Calculated properties

HSE06 hybrid DFT gives the (100) surface of Pb2CdSeTe2 (C2/m) (13.0 Å film) a surface formation energy of 0.22 J/m^2.

EAM (force field) predicts that the (11-20) surface of Pt2NiCu5 (R3m) (6.6 Å film) has a surface formation energy of 2.17 J/m^2.